First-principles data

## Cu2GdKAs2 (P-3m1, No. 164)
DFT-r2SCAN results
formation energy: -0.79 eV/atom